DFT results

formula; space group; method; remark; formation enthalpy [eV/atom]
antiperovskite SnSc3C; -; SevenNet-l3i5 (machine-learned potential); -; -0.81
hexagonal ZrBaSe3; P63/mmc; DFT-PBE; -; -1.62
Ge2BiAsTe5; P3m1; rVV10; doubtful: it includes the strain energy of another functional's geometry; -0.08
SrTi2B2O7; R32; DFT-PBE; doubtful: it includes the strain energy of another functional's geometry; -2.63
Ni3Au3Mn2; P-4m2; DFT (r2SCAN); doubtful: it includes the strain energy of another functional's geometry; -0.18
TiSi2O6; C222; DFT (LDA); -; -3.17
InLaMgO4; I4mm; DFT (r2SCAN); -; -2.61
Sn15C; Amm2; SevenNet-0 (machine-learned potential); -; 0.22
AlGa2InP4; Pm; PET-OMAD-S (machine-learned potential); -; -0.38
HgCdTe2; P3m1; DFT-PBEsol; -; -0.27
FeCoPtNi; Pmmm; DFT (r2SCAN); doubtful: it includes the strain energy of another functional's geometry; -0.22
In2CuCo; P4/mmm; DFT-PBEsol; not the ground state; 0.09